We ran r²SCAN on BaSr5V2O8(AsO4)2 (P-1) and found that its magnetization M is 0.00 μB per atom. We ran r²SCAN+rVV10 on the (111) face of CsRb3Cd4Cl12 (Im-3) and found that its surface energy γ is 0.42 J/m^2. We ran G0W0 from r²SCAN on Ac2GaN3 (C2/c) and found that its bandgap calculated with G0W0 is 2.69 eV. We ran r²SCAN on Ti8VB18 (R-3m) and found that its incompressibility is 264 GPa.